Computed values

Crystal	Space group	Case	Method	Remark	Result
clean β-Si3N4(0001) surface	-	C atom (in C4H10AlO; bonded to H, O and 2 C) of the adsorbed product of the step AlMe2(OiPr) → AlMe(OiPr)* + Me*, θ = 0.67 nm⁻²	r2SCAN ΔSCF on r2SCAN+rVV10 geometries	not checked against measurements; the surface is metastable, as it has a lower form; the product may have lower forms	C 1s XPS chemical shift vs. C bonded to H, O and 2 C in gaseous dimethylaluminium isopropoxide 0.63 eV; initial-state part of the C 1s shift (relative to C bonded to H, O and 2 C in gaseous AlMe2(OiPr)) 1.73 eV; final-state (screening) contribution to the C 1s core-level binding-energy shift relative to C bonded to H, O and 2 C in gaseous AlMe2(OiPr) -1.10 eV
amorphous Ga-Zn oxide (Ga:Zn = 5:1)	-	Ga atom (bonded to 4 O; 3.07 Å from the defect) at an O vacancy (charge +2; the missing O was bonded to 3 Ga; nearest metals Ga at 2.0 Å, Ga at 2.2 Å, Ga at 2.2 Å, Ga at 3.1 Å and Ga at 3.6 Å)	LAK on r2SCAN geometries	such values missed their lab check; a learned potential made the glass	⁷¹Ga quadrupolar coupling constant C_Q -23.7 MHz
amorphous phase of In-Ga-Zn-O with 1:4:1 cation stoichiometry	-	O atom (bonded to 2 Ga and 1 Zn; to 3 Ga without the defect; 2.52 Å from the defect) at interstitial H (charge -1; as a hydroxyl; nearest metals Ga at 2.4 Å, Ga at 2.4 Å, Ga at 2.5 Å, In at 2.6 Å and Ga at 2.8 Å)	LAK on r2SCAN geometries	such values missed their lab check; a learned potential made the glass; metals trap two of the electrons, and in HSE06 such forms are almost never as stable as charge +1; includes a lasting rearrangement of the glass	C_Q(¹⁷O) 3.96 MHz
bare rutile SnO2(110)	-	ordered monolayer of the phosphonic acid C7H9O3P (R-PO(OH)2 → RPO3H* + H*, R = benzyl, H* on a surface anion), 2.33 molecules/nm², 1 per cell	BEEF-vdW on rev-vdW-DF2 geometries	this kind of calculation missed its lab check; sensitive to the slab's thickness; such changes were mostly too negative; protons moved, so the layer isn't quite the equation's product	WF shift vs. uncoated substrate (flat-band vacuum-level step) -0.94 eV
amorphous HfO2 with 2 Br substituted for each O at 0.8 per nm², from the bare surface	-	recoil ejection of Hf from the surface, outward kick perpendicular to the surface on the Hf atom (5 Hf-O plus 1 Hf-Br surface bonds, 1.65 Å below the top atom), 1.19 nm² supercell at 0 K	r²SCAN	a learned potential made the glass	mean Hf–O anchoring bond length, pre-kick 2.10 Å; bond length d_Hf–Br to the substrate before the impulse 2.70 Å; QTAIM charge of the kicked Hf atom prior to the kick 2.53 e; pre-recoil average Bader net charge of the bromine atoms bonded to it -0.64 e; pre-recoil average Bader net charge of the oxygen atoms bonded to it -1.27 e
CH3OH on Hf/N-terminated HfN(100)	-	-	rev-vdW-DF2	-	change in zero-point energy upon adsorption 0.05 eV; adsorbate net charge from Bader charge analysis -0.08 e; work function change upon adsorption at one adsorbate per 1.03 nm² -0.35 eV; highest unscaled harmonic adsorbate frequency ω_max 3435 cm^-1
tetragonal tungsten silicide (WSi2)	I4/mmm, no. 139	vacancy-assisted vanadium migration, substitutional on the W site, paired with V_W	r²SCAN	not checked against measurements; an upper bound; activation energies built on it missed their lab check	migration energy in the (001) plane 7.02 eV; upper-bound activation energy for migration in three dimensions 9.19 eV; E_saddle,max (solute hops) − E_min (solute–vacancy pair) 6.13 eV
hafnium zirconate (HfZrO4)	Pc, no. 7	H–Mg complex (H_i–Mg_Hf), polar orthorhombic phase, Hf and Zr in alternate (001) planes, charge 0, spin 1/2, about C1 symmetry, nucleus: Zr with 7 O at 2.02 to 2.28 Å, 2.27 Å from the atom with the most spin	r2SCAN on HSE06 geometries	this charge is never the stable one; the isotropic part lacks core polarization; in a test radical the isotropic part was over 25% off the all-electron value	anisotropic component (A∥ − A_iso)/2 of the ⁹¹Zr hyperfine tensor 0.28 MHz
cubic platinum dialuminide (PtAl2)	Fm-3m, no. 225	vacancy-assisted Be migration, substitutional on the Al site, paired with V_Al	PBEsol on r2SCAN geometries	the same calculation in r2SCAN missed its lab check	diffusion activation energy at constant vacancy concentration 0.86 eV
threefold-coordinated Si atom bonded to two Si and one O, close to the HfSiO4/Si(001) interface	-	0.6 Å into the Si from interface 2, the lower (001) face of Si against HfSiO4, total charge 0, reaction: Si-H + H′2 → Si-H′ + HH′	r²SCAN	one path at one site in one model; the same calculation in HSE06 missed its lab check	E_IS − [E(neutral passivated site) + E(H2, gas)] 0.15 eV; transition state (TS) energy with the non-interacting neutral passivated defect and H2 gas molecule as the reference 2.19 eV; final-state energy minus the summed energies of the separate neutral passivated site and gas-phase H2 molecule 0.14 eV
Ir growth on Ir(100) by thermal ALD with alternating Ir(EtCp)(chd) and O2 pulses	-	doses: 10 Pa for 2 s then 100 Pa for 10 s, with 5 s purges, chd: 1,3-cyclohexadiene	a mean-field microkinetic model on optB88-vdW//rev-vdW-DF2 (worse than guessing on published processes)	this model missed its lab check; the model has no sink for the precursor's carbon, so any that stays limits growth; no sign that the precursor is stable; near this end, the outcome rests on a by-product's vapour pressure, which is very unsure; near this end, etching may be this functional's error	T_max of the ALD window (temperature scan from 50 to 400 °C) 375 °C
monoclinic zirconium(IV) oxide	-	Ga–F complex (Ga_Zr–F_O), charge -1, spin 1/2, on the O site with 3 Zr at a mean 2.09 Å, about C1 symmetry, nucleus: Ga with 3 O at 1.92 to 2.07 Å, part of the defect and with the most spin	DD-PBE0 on HSE06 geometries	this charge is never the stable one; the isotropic part lacks core polarization	A_iso(⁶⁹Ga) 7520 MHz; ⁶⁹Ga anisotropic hyperfine parameter b (A∥ = a + 2b) 40.5 MHz